[OFR2] SrPt2Zn3 (space group C2/m, No. 12) (remark: doubtful: it includes the strain energy of another functional's geometry): energy relative to the P6/mmm phase = 28.57 meV atom⁻¹
[vdW-DF-cx] CaCu3Si2 (space group C2/m) (remark: doubtful: it includes the strain energy of another functional's geometry): energy relative to the P6/mmm phase = -63.50 meV atom⁻¹